Computed values

Sc2MgRh4In [P4/mmm] | DFT (r2SCAN) | electronic DOS at the Fermi energy: 0.30 per eV per atom
Cs2BH4 [P2_1/m] | r2SCAN+rVV10 | electronic DOS at the Fermi energy: 0.17 per eV per atom
NbMoCo6 [P-6m2] | DFT (r2SCAN) | electronic DOS at the Fermi energy: 0.38 per eV per atom
SrNiGe [P2_13] | DFT (r2SCAN) | electronic DOS at the Fermi energy: 0.22 per eV per atom